Computed values

| formula | system | theory | remark | abs(E_vac(top face) − E_vac(bottom face)) [eV] |
|---|---|---|---|---|
| unsupported 5-cation-layer ZrO₂ (101) slab cleaved from the tetragonal P42/nmc phase | indexed on a 3.6 × 3.6 × 5.2 Å cell, with 5 H2O taken up on each face per 45 Å² cell | r²SCAN on r²SCAN+rVV10 geometries | not checked against measurements; some molecules are loosely bound and turn easily; sensitive to the arrangement of H | 1.21 |
| a free-standing (100) film of 6 cation layers cut from polar orthorhombic (Pca21) HfO2 | polar axis c, with 4 H2O taken up on each face per 25 Å² cell | PBEsol on r²SCAN+rVV10 geometries | not checked against measurements; some molecules are loosely bound and turn easily; sensitive to the arrangement of H | 0.00 |
| free-standing (100) slab of monoclinic (P21/c) Hf₀.₅Zr₀.₅O₂ with 6 cation layers | Hf and Zr in alternate planes, with 4 H2O taken up on each face per 27 Å² cell | LDA on r²SCAN+rVV10 geometries | not checked against measurements; some molecules are loosely bound and turn easily; sensitive to the arrangement of H | 0.09 |